DFT results

formula  system  experiment  method  remark  workfunction [eV]
cubic zirconium(III) nitride  (001) facet, 6.8 Å film  ZrN (Fm-3m): work function 3.9 eV  PBE  doubtful: the k-mesh, or the interpolation on it, may be too coarse  2.3